First-principles data

## clean ruthenium (0001) versus OH-terminated amorphous HfO2 (6.7 OH/nm²), initial uptake of tricarbonyl(trimethylenemethane)ruthenium after the inhibitor bis(dimethylamino)dimethylsilane (100 Pa; a full layer wherever it stays), precursor at 10 Pa
transition-state theory on r2SCAN+rVV10 (no better than guessing on published processes) results
remark: this method missed its lab check on sticking probabilities; first steps on ideal surfaces, not a film's selectivity; one patch of a glass that a learned potential made; this approach missed its lab check on selectivity; uptake on HfO2 may be too high; uptake on Ru(0001) may be too high
log10 of the uptake selectivity for Ru(0001) over HfO2 (ratio of rates) at 150 °C: 14.6
log10 of the uptake selectivity for Ru(0001) over HfO2 (ratio of rates) at 250 °C: 11.7
log10 of the uptake selectivity for Ru(0001) over HfO2 (ratio of rates) at 350 °C: 9.7